{"formula": "ZrPtGa5", "sg": "P4/mmm", "xc": "PET-OMat-S (machine-learned potential)", "elastic constant C44 [GPa]": 31.16, "Poisson's ratio (Hill average)": 0.353, "longitudinal speed of sound in a polycrystal [km/s]": 4.186, "transverse speed of sound in a polycrystal [km/s]": 1.995, "elastic Debye temperature [K]": 255.5}
{"formula": "Hg2Zn2Se3Te", "sg": "Cm", "case": "(001) biaxial strain, ε = +2.4%", "xc": "Stillinger-Weber (force field)", "remark": "without LO-TO splitting", "top optical phonon [cm-1]": 298}
{"formula": "ordered Sc0.25Al0.75N", "sg": "Amm2", "case": "(010) biaxial strain, ε = -1%", "xc": "M06-HF", "computed band gap [eV]": 9.74}
{"formula": "MgNiCuSn", "sg": "F-43m", "xc": "rev-vdW-DF2", "energy of formation [eV/atom]": -0.19}